Computed values

RbK2Cl3 [Immm], (010) surface, 6.4 Å film
functional: PET-OMAD-S (machine-learned potential)
surface formation energy: 0.12 J m-2

HfVO₄ [C2/m, monoclinic], (100) slab, 6.0 Å slab
functional: MACE-MPA-0 (machine-learned potential)
surface formation energy: 0.55 J m-2